Hg3S2F2 (I213, #199)
functional: DD-r2SCANH with spin-orbit coupling
calculated bandgap energy: 3.73 eV

K2TeS2 (Imm2, #44)
functional: r2SCAN+rVV10
maximum electromechanical coupling coefficient k_t²: 52.2 %
maximum longitudinal piezoelectric strain coefficient: 89.4 pC/N
maximum longitudinal piezoelectric constant e_33: 2.32 C/m2
piezoelectric voltage coefficient g_33 along the direction of its maximum: 235.5 mV m/N
hydrostatic charge constant (d_h): 75.7 pC/N
highest piezoelectric charge constant in shear: 72.8 pC/N

InPrO3 (Pnma, #62)
functional: r2SCAN
ε_inf: 4.43
frequency of the lowest Γ-point optical mode: 71 cm-1
top of the phonon spectrum at Γ with the LO–TO correction applied: 617 cm-1
mean wavenumber of the polar vibrational modes: 177 cm-1

NbTiC (Cmmm, #65)
functional: r2SCAN
volume per atom: 13.7 Å³/atom

Re3Zr3Si2B (P-62m, #189)
functional: PBEsol
density: 11.11 g/cm³
N(E_F): 0.58 per eV per atom

NbCsO2F2 (P31m, #157)
functional: HSE06
calculated smallest direct gap: 5.35 eV

PtSnSe (R3)
functional: r2SCAN
remark: without LO-TO splitting
highest Γ-point phonon frequency: 216 cm-1

LiKSiF6 (P-31c, #163)
functional: r2SCAN, of the electrons alone, at long wavelengths
optical anisotropy Δn: 0.005
refractive index: 1.341

InPd5Sb (P4/mmm, #123)
functional: r2SCAN
magnetization M: 0.00 μB/atom

MAX-phase InZr2N
functional: r2SCAN
shear modulus: 85.8 GPa
Young's modulus (Y): 214 GPa

SnNi2Lu2 (Immm, #71)
functional: r2SCAN
lowest principal value of ρ_e-ph at 300 K from the r2SCAN functional: 21.93 μΩ·cm
r2SCAN electrical resistivity anisotropy ratio (max/min): 2.21
phonon-limited resistivity at 77 K from the Ziman formula (r2SCAN): 5.38 μΩ·cm
r2SCAN relative temperature coefficient of the electron-phonon resistivity, d(ln ρ)/dT, at 300 K: 0.349 % per K
electron transport lifetime τ_tr at 300 K (Drude model, r2SCAN): 10.4 fs
plasma energy ħω_p (r2SCAN): 4.11 eV

Al2Y2Ca (Cmmm, #65)
functional: r2SCAN
volume per atom: 27.9 Å³/atom

AuRb2Sb (Cmcm, #63)
functional: r2SCAN+rVV10
calculated bandgap energy: 1.36 eV

BiAgTe3 (R3m, #160)
functional: PBEsol
density: 7.46 g/cm³
N(E_F): 0.86 per eV per atom

Zr2ScC3 (P-3m1, #164)
functional: r2SCAN
density: 5.61 g/cm³
decomposition energy (negative if stable): 84 meV per atom
cohesive energy: 7.16 eV atom⁻¹
N(E_F): 0.34 per eV per atom

Hg3Th (Pm-3m, #221)
functional: r2SCAN
density: 13.52 g/cm³
decomposition energy (negative if stable): 83 meV per atom
cohesive energy: 2.06 eV atom⁻¹
N(E_F): 0.86 per eV per atom
experiment: Hg3Th (Ni3Sn type, P63/mmc): density 14.39 g/cm³ (calculated from X-ray lattice parameters)

Y2AsO4(N3) (P-1)
functional: r2SCAN+rVV10
remark: without LO-TO splitting
highest Γ-point phonon frequency: 2224 cm-1

K2Ba2Pt (P3m1)
functional: r2SCAN+rVV10
bandwidth of hyperbolic dispersion: 0.00 eV
chroma in the L*a*b* color space: 31
L* colour parameter: 66
CIELAB a*: 11
b* value: 29
lowest principal plasma energy: 2.01 eV

MoBa3N3H (P-6m2, #187)
functional: HSE06
magnetization M: 0.00 μB/atom

Al3Li4H3 (R-3m, #166)
functional: r2SCAN+rVV10
volume per atom: 11.4 Å³/atom

Fe8N (I4/mmm)
functional: PBE
spin polarization of the current (negative for minority spin): 14 %
majority-minus-minority spin difference in the squared Drude plasma frequency Δ(ω_p²): 1.9 eV²

Fe2ZrSi2 (I4/mmm, #139)
functional: r2SCAN, from the optical spectrum
free-carrier plasma frequency ω_p: 2.88 eV

TaCsTe3 (P63/mmc, #194)
functional: r2SCAN+rVV10
magnetization M: 0.00 μB/atom

Li11Si6As5Te22 (C2), gap: HSE06, wavelength: 589, thickness: 30
functional: r2SCAN+rVV10
calculated E_P at the smallest direct gap: 0.08 eV